First-principles data

* amorphous In-Ga-Zn-O (In:Ga:Zn = 3:1:1), O atom (bonded to 2 In and 1 Ga; 3.29 Å from the defect) at interstitial H (charge -1; as a hydroxyl; nearest metals In at 2.6 Å, Zn at 2.8 Å, In at 2.8 Å, In at 2.9 Å and In at 3.0 Å): r2SCAN (remark: not checked against measurements; a learned potential made the glass; it may ionize in a larger cell; metals trap two of the electrons, and in HSE06 such forms are almost never as stable as charge +1; includes a lasting rearrangement of the glass; without the cell's charged background, about 0.2 eV higher per unit of positive charge; with the core hole its sign may differ) initial-state O 1s core-level binding energy shift relative to the O average in the defect-free film 0.01 eV, initial-state chemical shift of the O 1s XPS binding energy from the same atom's defect-free value -0.20 eV
* amorphous In-Ga-Zn-O (In:Ga:Zn = 2:3:1), O atom (bonded to 2 In and 1 Ga; 3.44 Å from the defect) at an O vacancy (charge 0; the missing O was bonded to 2 In and 2 Ga; nearest metals Ga at 1.6 Å, In at 2.0 Å, In at 2.2 Å, Ga at 2.2 Å and Zn at 3.5 Å): r2SCAN (remark: not checked against measurements; a learned potential made the glass; with the core hole its sign may differ) initial-state O 1s core-level binding energy shift relative to the O average in the defect-free film 0.04 eV, initial-state chemical shift of the O 1s XPS binding energy from the same atom's defect-free value 0.02 eV